Computed values

## amorphous In-Zn-O with In:Zn = 1:1, O atom (bonded to 1 In and 3 Zn; 3.23 Å from the defect) at an O vacancy with one H 2.3 Å away (charge -1; as H on metal; the missing O was bonded to 1 In and 3 Zn; the metals nearest to the vacant site are In at 1.9 Å, Zn at 2.0 Å, Zn at 2.2 Å, Zn at 2.2 Å and In at 3.0 Å)
DFT-r2SCAN results
remark: such values missed their lab check; a learned potential made the glass; it may ionize in a larger cell; metals trap two of the electrons, and in HSE06 such forms are almost never as stable as charge +1
electric quadrupole coupling constant C_Q of the O-17 nucleus: 2.46 MHz
quadrupolar asymmetry: 0.66

## alpha-quartz SiO2 (P3221), Ga on Si's site next to Ga on Si's site, charge -1, spin 1/2, about C1 symmetry, nucleus: Ga with 4 O at 1.78 to 1.90 Å, part of the defect, 1.9 Å from the atom with the most spin
r2SCAN on HSE06 geometries results
remark: the isotropic part lacks core polarization; in a test radical the isotropic part was over 25% off the all-electron value
gallium-69 contact hyperfine constant: -87.2 MHz
anisotropic part (A∥ − a_iso)/2 of the ⁶⁹Ga hyperfine interaction: 1.87 MHz

## beta-Ga2O3, F replacing O next to Zn replacing Ga, ground-state structure at each charge state q
DFT-HSE06 results
remark: the supercell may bias an open shell's anisotropy; not checked against measurements
dΔE_f/dε for (001) in-plane biaxial strain (positive in tension), q = +1, ε_F = 0 at the VBM: -125 meV/%
dE^f/dε under [100] uniaxial tension, charge state +1, E_F = E_V: -44 meV/%

## B1 MgO, Pd replacing Mg, total spin moment of 2 μB in the 0 charge state and 1 μB in the -1 charge state
HISS results
remark: from an extrapolated curve; such barriers missed their lab check, and real ones can be far lower
ΔE_b for electron capture, q = 0 (classical, from potential energy curves along the configuration coordinate): 0.38 eV

## formation of EtCp_ads and H_ads from EtCpH_ads on the Rh(100) slab, EtCpH: 1-ethylcyclopentadiene
rev-vdW-DF2 results
carbon-hydrogen distance in the activated complex (bond being broken): 1.33 Å
magnitude of the imaginary vibrational wavenumber at the saddle point, slab kept rigid: 444 cm-1
net atomic Bader charges summed over the adsorbate in the transition state: -0.16 e
ZPVE correction to the forward barrier height: -0.11 eV

## boron substituting for silicon with added hydrogen close to the interface between Si4O5N2 and Si(001), Si side of interface 1, d = 7.7 Å
DFT-r2SCAN results
remark: one site in one model; not checked against measurements
BE w.r.t. interstitial H at 5.5 Å into Si (BE > 0 if bound, E_F = E_VBM of Si): 0.79 eV
binding energy E_B (reference: H interstitial 5.5 Å into the Si, E_F = (E_C + E_V)/2 in Si, positive means bound): 0.79 eV
energy released on capture of an interstitial H atom from 5.5 Å inside the Si (E_C − E_F = 0 in Si): 0.48 eV

## ordered Hf0.5Zr0.5O2 (Pc, #7), Zn replacing Hf, polar orthorhombic phase, Hf and Zr in alternate (001) planes, charge -1, spin 1/2, about C1 symmetry, nucleus: Hf with 7 O at 2.02 to 2.26 Å, 2.26 Å from the atom with the most spin
r2SCAN on HSE06 geometries results
remark: this charge is never the stable one; the isotropic part lacks core polarization
isotropic component of the ¹⁷⁷Hf hyperfine tensor: -15.0 MHz
¹⁷⁷Hf dipolar HFC A_dip (A∥ = A_iso + 2A_dip): -0.49 MHz

## MoC (P-6m2, #187), vacancy-mediated migration of Zn, at a Mo lattice site with a paired Mo vacancy, rich limits bounded by the pure elements or by spontaneously forming vacancies, no competing compounds included
DFT-r2SCAN results
remark: this method missed its lab check; diffusion in real samples may be far faster
diffusion activation energy at the equilibrium vacancy concentration under Mo-rich conditions: 8.10 eV
diffusion activation energy at the equilibrium vacancy concentration under C-rich conditions: 7.67 eV

## hydroxyl-covered (0001) face of alpha-Al2O3 bearing 15.3 bridged OH groups per square nanometre, surface O atom (bonded to 2 Al, and to Al of the adsorbate; level with the adsorbate-free surface's top heavy atom) beside the adsorbed product of the step O-AlMe(OiPr)* + H2O → O-Al(OH)(OiPr)* + CH4 (earlier: AlMe2(OiPr) monomer binds at O-H and loses Me as CH4), surface coverage 0.73 nm⁻²
r2SCAN ΔSCF on r2SCAN+rVV10 geometries results
remark: its lab check passed, but had no case like this; the product may have lower forms
O 1s core-level binding energy (CLBE, from the surface's pre-adsorption vacuum level, aligned to one measured peak): 533.85 eV
O 1s CLS relative to the substrate component: -0.39 eV
initial-state component of the O 1s binding energy shift with respect to the substrate line: -0.79 eV
screening component of the substrate-referenced oxygen 1s binding-energy shift: 0.40 eV

## a shorted capacitor of polar (Pca21) Hf0.5Zr0.5O2 (111) between Ru(0001) electrodes, 6 cation planes thick, ordered alloy, hcp Ru strained to fit the film, abrupt single-domain model, polarization counted from cubic fluorite, with Sc in place of all the outermost cations and 1/2 O removed for each outermost cation at its top interface
LDA on r2SCAN+rVV10 geometries results
remark: not checked against measurements
up-minus-down polarization difference in n-type SBH, averaged over both electrodes: -0.10 eV
energy of the up-polarized state relative to the down-polarized state: -0.08 J/m²

## amorphous In-Ga-O with In:Ga = 1:5, O atom (neighbours Ga at 1.86 Å (which has 5 O), Ga at 1.89 Å (5 O), Ga at 1.91 Å (4 O)), non-defective cell, melt-quench realization 6, spectrum broadened by 1 eV, photon energies calibrated using the experimental ZnO peak
r2SCAN with half a core hole results
remark: such values missed their lab check; a learned potential made the glass
O K-edge absorption threshold (taken at a cross-section of 0.25 Mb): 533.01 eV
O K-edge XAS centroid (528–548 eV): 539.16 eV
O K-edge NEXAFS peak position (1st of 3): 535.3 eV
energy of the 2nd of 3 peaks in the O K-edge XANES: 540.0 eV
O K-edge XANES peak position (peak 3 of 3): 544.8 eV

## reaction SiH3CH3* → CH3* + SiH3* on Ni/Si-terminated NiSi(111) precovered with 1.9 (EtCp) per nm², supercell area of 1.54 nm²
harmonic transition-state theory on RPBE//rev-vdW-DF2 results
remark: only an estimate, as no saddle converged
log10 of the site-normalized backward rate constant in s⁻¹ at unit coverages, 300 °C: -9.1
common logarithm of the reaction probability per surface collision from the gas phase at 300 °C, layer blocking not included: -17.6

## reaction IrO(Cp)* → Ir(Cp)* + O* on Ir(111)
harmonic transition-state theory on optB88-vdW//rev-vdW-DF2 results
remark: the same calculation in rev-vdW-DF2 missed its lab check on barriers; an adsorbate's ring lies on the surface, and has nearly left its metal; the barrier may be far too high, as the path may not begin at the reactant's lowest pose
lg(k_fwd/s⁻¹) at 200 °C: 8.4
lg(k_fwd/s⁻¹) at 300 °C: 9.4
lg(k_fwd/s⁻¹) at 400 °C: 10.2

## product complex of the gas-phase oxygen transfer MoBr4 + N2O → MoOBr4 + N2, total spin 1
PBE0-D3(BJ)//ωB97X-D3(BJ) results
remark: not checked against measurements
enthalpy relative to the separated reactants at 298 K: -187.8 kJ/mol

## the aqueous conversion of [Sr(C3H2O4)(OH)(H2O)5]⁻ (square antiprismatic, singlet, ligand bound by 2 carboxyl O) to [Sr(C3H2O4)(OH)(H2O)4]⁻ (capped trigonal prismatic, singlet, ligand bound by 2 carboxyl O), balanced by liquid water; ligand, in any protonation state: malonate
ωB97M-V/SMD//B3LYP-D4 with 12 explicit outer waters and a learned potential's vibrations results
remark: not checked against measurements; unsure by about 10 kJ/mol
standard ΔG at 25 °C: 23.0 kJ/mol

## amorphous Ga-Zn-O with Ga:Zn = 1:1, O atom (of a hydroxyl; neighbours Zn at 2.05 Å (which has 4 O), Zn at 2.05 Å (4 O), Ga at 2.19 Å (5 O); H at 0.977 Å; 0.98 Å from the defect) at interstitial H (charge +1; as a hydroxyl; nearest metals Zn at 2.4 Å, Zn at 2.4 Å, Zn at 2.5 Å, Ga at 2.6 Å and Ga at 2.7 Å), spectrum broadened by 1 eV, photon energies calibrated using the experimental ZnO peak
LAK with a full core hole on r2SCAN geometries results
remark: such values missed their lab check; a learned potential made the glass; includes a lasting rearrangement of the glass
O K-edge absorption threshold (taken at a cross-section of 0.25 Mb): 534.03 eV
O K-edge XAS centroid (528–548 eV): 539.13 eV
photon energy hν of the single maximum in the O K-edge photoabsorption cross-section: 536.6 eV

## underdense amorphous InGaZnO4 of density 5.53 g/cm³, O atom (neighbours Ga at 1.86 Å (which has 4 O), In at 2.10 Å (4 O), In at 2.14 Å (5 O)), non-defective cell, melt-quench realization 6, spectrum broadened by 1 eV, photon energies calibrated using the experimental ZnO peak
LAK with a full core hole on r2SCAN geometries results
remark: not checked against measurements; a learned potential made the glass
O K-edge absorption cross section at the 1st of 2 peaks: 1.24 Mb
X-ray absorption cross-section σ at the 2nd of 2 O K-edge peaks: 0.67 Mb

## tetragonal HfO2, Co replacing Hf, chemical potentials referenced to the elemental phases
rev-vdW-DF2 with HSE06 band edges results
remark: not checked against measurements
midgap formation energy: 7.75 eV
preferred defect charge q with the electron chemical potential at mid-gap: -2 e

## Ti (P6_3/mmc, #194), interstitial Cl, p(Cl2) = 1 bar, compound formation neglected
DFT-r2SCAN results
remark: not checked against measurements; beyond the dilute limit, so only a formal value
log10 of the chlorine solubility (atoms per host atom) at 100 °C: 3.7
log10 of the chlorine solubility (atoms per host atom) at 400 °C: -0.2
log10 of the chlorine solubility (atoms per host atom) at 800 °C: -1.9

## monoclinic (P21/c) Hf0.5Zr0.5O2 with Y on 12.5% of the cation sites and F on 6.25% of the anion sites, stress-free, one quasi-random Hf14Zr14Y4O60F4 cell
DFT (LDA) results
remark: not checked against measurements
energy above the polar orthorhombic phase (Pca2_1): -35.0 meV per formula unit

## reactant complex of the gas-phase ligand exchange MoCp2Cl2 + AlH3 → MoHCpCl2 + AlH2Cp, calculated as a singlet
r2SCAN-D4//ωB97X-D3(BJ) results
remark: not checked against measurements
enthalpy relative to the separated reactants at 298 K: -109.8 kJ/mol

## the gas-phase dissociative ionization e⁻ + HfH(NMe2)3 → HfH(NMe2)2 + NMe2⁺ (rearranged) + 2 e⁻
ωB97M-V//ωB97X-D3(BJ) results
remark: not checked against measurements
thermodynamic energy threshold E_thr at 0 K: 10.08 eV

## gas-phase insertion NbH3Cp2 + SiCl2 → NbH2(SiHCl2)Cp2
transition-state theory with Eckart tunneling on PBE0-D3(BJ)//ωB97X-D3(BJ) results
remark: the same calculation in ωB97M-V missed its lab check on rates; overstated, as the saddle lies below the reactants; may be far slower at low pressure
base-10 logarithm of the limiting high-pressure rate constant k_∞ in cm³ molecule⁻¹ s⁻¹ at 100 °C: -9.6
base-10 logarithm of the limiting high-pressure rate constant k_∞ in cm³ molecule⁻¹ s⁻¹ at 200 °C: -9.7
base-10 logarithm of the limiting high-pressure rate constant k_∞ in cm³ molecule⁻¹ s⁻¹ at 300 °C: -10.3
base-10 logarithm of the limiting high-pressure rate constant k_∞ in cm³ molecule⁻¹ s⁻¹ at 400 °C: -11.0

## beta-Si3N4 (P63/m), Hf on Si's site next to Mg on Si's site, charge -1, spin 1/2, about Cs symmetry, nucleus: Si with 4 N at 1.64 to 1.77 Å, 3.43 Å from the atom with the most spin, mean of 2 alike
r2SCAN on HSE06 geometries results
remark: the isotropic part lacks core polarization
²⁹Si isotropic hyperfine coupling constant: 4.41 MHz
axial spin-dipolar term b of the ²⁹Si A-tensor (A∥ = a_iso + 2b): -0.49 MHz